DFT results

| Compound | Theory | Remark | Energy of substitutional Ag above the most favourable Ag configuration there [eV] | ΔE(Ag_Mo–V_Mo) vs. the lowest-energy Ag configuration there [eV] |
|---|---|---|---|---|
| Ag bulk diffusion in Mo (bcc) | RPBE | the same calculation in r2SCAN missed its lab check | 0.00 | 2.28 |